gallium aluminum arsenide (Ga₇AlAs₈) (space group F-43m), Si on the Al site (Si_Al), atomically ordered alloy, growth limit most favourable to defect formation, silicon and aluminum chemical potentials of -0.16 and -1.16 eV, respectively, measured from the elements by r2SCAN with HSE06 band edges + a hydrogenic model with r2SCAN's band mass (remark: not checked against measurements) → formation energy (charge 0, Fermi level at VBM) 1.06 eV
wet-etch reaction in which aqueous OH⁻ breaks the Si-Si bond of silicon modeled as a Si(SiH₃)(OH)₂-SiH₃ cluster, associative pathway, 6 additional explicit waters, etchant concentration 1 mol/L by ωB97M-V/C-PCM//B3LYP-D4 (remark: this method missed its lab check; the change with temperature is unreliable) → log10 k (Eyring, per bond, k in s⁻¹, 80 °C, 1 M etchant) 4.9
the second transition state in the aqueous cleavage of the Si-H bond of Si-H at a corner of a ten-atom cage cut from silicon and capped with H, as on a (111) face (a cluster model of silicon) by water (helped by H3PO4), 3 further explicit waters, etchant at 1 mol/L, associative path; at this point: Si-H breaks and 2 H transfers by ωB97M-V/SMD//B3LYP-D4 → WBI(Si–H_leaving) 0.39, IAO atomic charge at the Si centre 0.51 e, leaving H atom charge (IAO) -0.29 e
diffusion of Ta along the Σ11 (113)[1-10] symmetric tilt GB in fcc Ir by RPBE (remark: the same calculation in r2SCAN missed its lab check) → energy of Ta in the substitutional position above its ground-state configuration there 0.00 eV, relative energy of the substitutional Ta–vacancy pair on Ir sites, referenced to the most stable Ta state there 1.25 eV